At the r²SCAN level, an O atom (bonded to 1 In, 1 Ga and 1 Zn; 3.40 Å from the defect) at an O vacancy (charge 0; the missing O was bonded to 2 In, 1 Ga and 1 Zn; nearest metals Ga at 1.4 Å, Zn at 1.6 Å, In at 2.5 Å, In at 2.9 Å and Ga at 3.1 Å) in amorphous InGaZnO4 of low density (5.53 g/cm³) (remark: not checked against measurements; a learned potential made the glass; with the core hole its sign may differ) shows an initial-state O 1s binding-energy shift (relative to its element's mean in the defect-free film) of 0.08 eV and an initial-state O 1s binding-energy shift (relative to the same atom without the defect) of -0.17 eV.